r²SCAN gives a neutral S vacancy in NaScS2 (R-3m) (S-rich) a defect formation energy of 4.79 eV.
r²SCAN, without spin-orbit coupling, over all directions gives monoclinic AlGaCu2Se2S2 (C2) an average electron effective mass of 0.19 m_0.
r²SCAN+rVV10 gives Ta5S8 (C2/m) a maximum atomic magnetic moment μ_max of 0.23 μB, a μ0M of 0.00 T, a magnitude of the spin polarization at the Fermi level of 0.00 % and an energy gain of the FM state over the most stable alternative spin configuration of -6 meV per magnetic atom.
r²SCAN gives the (110) surface of cubic CrW3 (Fm-3m) a work function of 4.91 eV.
HSE06 with spin-orbit coupling gives tetragonal Ba4RbSb3O (I4/mcm) a difference between the direct and fundamental band gaps (HSE06+SOC) of 0.11 eV and a spin–orbit lowering of the HSE06 gap Eg of 0.03 eV.
r²SCAN+rVV10 predicts that tetragonal In2SbTe (I41/amd) has a heat of formation of -0.26 eV per atom.
r²SCAN predicts that TiAl3-type Ga3Nb has a density of 8.00 g cm⁻³, an energy above the convex hull of competing phases of -20 meV per atom, an atomisation energy per atom of 4.07 eV per atom and a N(EF) of 0.15 per eV per atom.
r²SCAN+rVV10 predicts that tetragonal AlInCu2Se4 (I-4) has a bulk modulus B0 of 69 GPa.
r²SCAN+rVV10 gives orthorhombic HgRb2Se2 (Pbam) a heat of formation of -1.00 eV per atom.
r²SCAN+rVV10 predicts that tetragonal NiBi2O6 (P42/mnm) has a volume of 12.4 A^3/atom.
HSE06 gives monoclinic CdAgTlTe3 (Cm) a computed energy band gap of 0.27 eV.
r²SCAN gives Ir2ZrSi (Cmcm) a heat of formation of -1.01 eV per atom.
r²SCAN+rVV10 predicts that monoclinic Ag3CsSe2 (C2/m) has a heat of formation of -0.53 eV per atom.
r²SCAN+rVV10 predicts that tetragonal AlHg2CuS4 (I-42m) has a heat of formation of -0.58 eV per atom.
RPBE predicts that LiAg3In (R-3m) (slab: large) (remark: −3.43 eV on another face) has a difference in adsorption energies ΔΔE_ads(OH − OOH) at the RPBE level of -3.916 eV.
r²SCAN+U gives the (121) surface of perovskite CrTlO3 an E_ads(NH3) on a metal or metalloid ion of -1.50 eV.
r²SCAN gives the (100) surface of cubic CuLi (Fd-3m) a work function of 3.17 eV.
HSEsol predicts that tetragonal ZnCd23Mg8Se32 (P-42m) has a computed Eg^SOC of 1.82 eV, a density of 5.11 g cm⁻³ and an energy above the convex hull of competing phases of 11 meV per atom.
a search for surface states (r²SCAN+rVV10) gives orthorhombic NdLaSe3 (Pnma) (remark: 4f levels left out) a computed in-gap extent of unoccupied surface states below the bulk CBM of 0.00 eV, a computed intrusion of filled surface bands into the bulk gap of 0.00 eV and a computed part of the energy gap Eg taken up by surface states of 0.00 eV.
r²SCAN predicts that hexagonal Co3Ta4 (P6/mmm) (ISPIN = 1) has a volume of 14.4 A^3/atom.
DD-RSH-CAM with spin-orbit coupling predicts that Ga2Si2O7 (C2/m) has a computed energy band gap of 7.65 eV.
HSE06 gives sinoite (Si2ON2) a computed energy band gap of 6.58 eV.
r²SCAN predicts that hexagonal CuHoGe (P63mc) has a heat of formation of -0.77 eV per atom.
BEEF-vdW predicts that Heusler AlZrPd2 (Fm-3m) (compare: structure) has an E_f (BEEF-vdW) of -0.774 eV per atom, a formation energy uncertainty from the BEEF-vdW ensemble of 0.084 eV per atom, a σ(ΔE) relative to the lower-energy polymorph reported in its trial of 51 meV per atom and an ensemble probability of being more stable than the lower-energy structure reported in its trial of 63 %.
r²SCAN predicts that a neutral selenium monovacancy (V_{Se}) in orthorhombic SnCu2Se2S (Cmc21) has a vacancy-induced change in total magnetic moment of 0.00 μB.
r²SCAN+rVV10 gives the (10-11) surface of 6R-CaGe2 (R-3m) a surface energy per unit area of 1.03 J/m^2.
the study of adsorption in HSE06 (starting from r²SCAN+rVV10's structures) gives the (10-14) surface of rhombohedral Sc2GeS (R-3m) an energy of hydrogen adsorption with the Heyd–Scuseria–Ernzerhof (HSE06) functional of -0.05 eV.
r²SCAN predicts that rhombohedral BiAgO3 (R-3) has a magnetization M of 0.00 μB/atom.
r²SCAN+rVV10 gives orthorhombic Sn6PtBa2 (Amm2) a bulk modulus B0 of 47 GPa.
As measured, Ga2MgO4 (spinel, Fd-3m) has a density of 5.298 g/cm³ (X-ray density). r²SCAN predicts that tetragonal Ga2MgO4 (P4122) has a density of 5.35 g cm⁻³, an energy above the convex hull of competing phases of -53 meV per atom and an atomisation energy per atom of 5.07 eV per atom.
r²SCAN predicts that orthorhombic GaHfGe (Cmcm) has a specific surface energy of the easiest face in its most favourable termination of 1.17 J/m^2.
rev-vdW-DF2 gives Ga2As2Te5 (P-3m1) a magnetization M of 0.00 μB/atom.